When TbH2 in Fm-3m (-1.5% biaxial strain in the (111) plane) is calculated with LDA (VWN) (remark: not the ground state), the magnetic moment per atom is 2.0 Bohr magnetons per atom.

When Cu4FeAs2O10 in P-1 is calculated with PBE+U, the magnetic moment per atom is 0.1 Bohr magnetons per atom.

We ran DFT-PBEsol on Nb3Co8Al in R3m and found that its magnetic moment per atom is 0.1 Bohr magnetons per atom.

We ran LDA+U on grattarolaite (Fe3PO7) in R3m (+2.4% biaxial strain in the (0001) plane, other dimensions held) (remark: not the ground state) and found that its magnetic moment per atom is 1.4 Bohr magnetons per atom.